Computed values

When cubic ZnAl2Te4 (zinc aluminum telluride) (space group No. 227) is calculated with PET-MAD-S 1.6 (machine-learned potential), the ΔEf is -0.52 eV per atom.
When tetragonal SrVNiAs2 (space group No. 119) is calculated with MACE-MPA-0 (machine-learned potential), the c44 is 23.62 GPa, the Hill-averaged Poisson ratio is 0.300, the isotropic aggregate VP is 4.091 km/s, the transverse wave speed cT in a polycrystalline solid is 2.188 km/s and the Debye temperature from elastic constants is 268.2 K.
We ran MACE-MPA-0 (machine-learned potential) on cubic MgIn3O (space group No. 221) and found that its wavenumber of the lowest-lying optical phonon at the Brillouin zone centre (negative if imaginary) is 54.47 cm-1.
We ran PET-OMat-S (machine-learned potential) on BaTiMnAs2O (space group Pmmm) and found that its maximum phonon frequency at Γ (simulation cell) is 444.1 cm-1.
We ran r²SCAN+SOC on Ir2In2B (space group Immm) (at 4.5 GPa) and found that its density of states N(E) averaged over approximately EF ± 0.2 eV is 0.302 states/eV per atom.
We ran SevenNet-0 (machine-learned potential) on NaKTe (space group F-43m) and found that its wavenumber of the lowest-lying optical phonon at the Brillouin zone centre (negative if imaginary) is 91.30 cm-1.
We ran PBEsol on ZnGaAlS3O (space group P1) and found that its static dielectric constant ε0 is 8.5.
When cubic Pt2Mg3In (space group No. 224) is calculated with HSE06, the ΔEf is -0.68 eV per atom.
When Ga4NAs3 (space group Pmm2) is calculated with PET-OMat-S (machine-learned potential), the V/N is 20.2 A^3/atom.
When Hf4InAl (space group P-6m2) is calculated with HSE12 (remark: without LO-TO splitting), the highest phonon wavenumber at q = 0 (without LO–TO splitting) is 275 cm-1.
When rhombohedral Zn5S2Se2Te (space group No. 160) (under biaxial strain of +1.5% in the (10-10) plane) is calculated with MACE-MPA-0 (machine-learned potential), the wavenumber of the lowest-lying optical phonon at the Brillouin zone centre (negative if imaginary) is 32.94 cm-1.
We ran MACE-MPA-0 (machine-learned potential) on PtNiSi (space group P3m1) and found that its ΔEf is -0.52 eV per atom.
When orthorhombic Mo2Ru3Al (space group No. 65) is calculated with PBEsol, the V/N is 14.0 A^3/atom.
We ran SevenNet-0 (machine-learned potential) on tetragonal Zr2CuZn (space group No. 123) (remark: doubtful: it relaxed to a cell whose proportions differ from the given one's by over 8%) and found that its polycrystalline shear modulus in the Voigt-Reuss-Hill approximation is 18.65 GPa, its Hill Young's modulus EH is 53.05 GPa, its c11 is 117.2 GPa, its c12 is 108.6 GPa, its c13 is 111.8 GPa and its c33 is 131.2 GPa.
We ran LDA+SOC on trigonal Sn2Ge7Si3 (space group No. 156) (remark: doubtful: it includes the strain energy of another functional's geometry) and found that its ΔEf is 0.09 eV per atom.
We ran PBEsol on CdHg2Se3 (space group Cmc21) and found that its calculated Eg is 0.00 eV.